First-principles data

Calculations on YMn3Al4O12 in Im-3 with r2SCAN+rVV10 (remark: not the ground state) yield a formation energy from the elements of -3.01 eV per atom. Calculations on Ni4MnSi4Ge2 in C2 with WC (remark: doubtful: it includes the strain energy of another functional's geometry) yield a formation energy from the elements of -0.20 eV per atom. With r2SCAN meta-GGA, we obtain for Cu6Ni4RuCo in Cm (remark: doubtful: it includes the strain energy of another functional's geometry) a formation energy from the elements of 0.09 eV per atom. Calculations on Cs5CuSb2 in R-3m with DFT (PBEsol) yield a formation energy from the elements of -0.36 eV per atom. With PET-OMat-S (machine-learned potential), we obtain for Hf2S in P63/mmc a formation energy from the elements of -1.04 eV per atom. With HSE06 hybrid DFT, we obtain for CrP4 in C2/c a formation energy from the elements of -0.18 eV per atom. Calculations on Au3GaY4 in Cm with HSE06 hybrid DFT yield a formation energy from the elements of -0.86 eV per atom. With WC, we obtain for Ni3PdPt2 in P3m1 (remark: doubtful: it includes the strain energy of another functional's geometry) a formation energy from the elements of 0.04 eV per atom. With DFT-LDA, we obtain for Sn6Cu5Co in R-3 (remark: doubtful: it includes the strain energy of another functional's geometry) a formation energy from the elements of 0.00 eV per atom. With DFT (PBEsol), we obtain for In2Pd in I4/mcm a formation energy from the elements of -0.42 eV per atom. Calculations on Ni2Co2Ru3Fe in Fmm2 with PET-OMat-S (machine-learned potential) yield a formation energy from the elements of 0.13 eV per atom. Calculations on V7Ge in I4/mmm with HSE06 hybrid DFT (remark: doubtful: it includes the strain energy of another functional's geometry) yield a formation energy from the elements of -0.20 eV per atom. Calculations on SnIrSe4 in C2/m with r2SCAN+D3(BJ)-ATM yield a formation energy from the elements of -0.39 eV per atom. Calculations on In2Au6Pd in C2/m with SevenNet-l3i5 (machine-learned potential) yield a formation energy from the elements of -0.19 eV per atom. Calculations on Rh2WMg in P4/mmm with DFT (PBEsol) yield a formation energy from the elements of -0.32 eV per atom. With SG4, we obtain for Cu3P in P63cm (remark: doubtful: it includes the strain energy of another functional's geometry) a formation energy from the elements of -0.09 eV per atom. As measured, Cu3P (P63cm) has a formation enthalpy of -0.3342 eV/atom (298 K, relative to white phosphorus). With r2SCAN meta-GGA, we obtain for GaMnLa3S7 in P63 (remark: not the ground state) a formation energy from the elements of -1.99 eV per atom. Calculations on Ag4Ta in I4/m with r2SCAN meta-GGA yield a formation energy from the elements of 0.41 eV per atom. With HSE06 hybrid DFT, we obtain for Zn2SrCs2S4 in C2/m a formation energy from the elements of -1.39 eV per atom. Calculations on Pt2CoRh6 in C2/m with r2SCAN meta-GGA yield a formation energy from the elements of -0.03 eV per atom. Calculations on Co7Ru5 in P-6m2 with HSE06 hybrid DFT (remark: doubtful: the cell isn't fully relaxed) yield a formation energy from the elements of 0.07 eV per atom. Calculations on Rh2KP2 in I4/mmm with r2SCAN+D3(BJ)-ATM yield a formation energy from the elements of -0.85 eV per atom. With MACE-MPA-0 (machine-learned potential), we obtain for Al2O3 in P63/mmc a formation energy from the elements of -3.08 eV per atom. As measured, Al2O3 (α, R-3c) has a formation enthalpy of -1669.8 kJ/mol (298 K). With SevenNet-l3i5+D3(BJ) (machine-learned potential), we obtain for Bi2Sb2STe5 in Cm a formation energy from the elements of -0.23 eV per atom.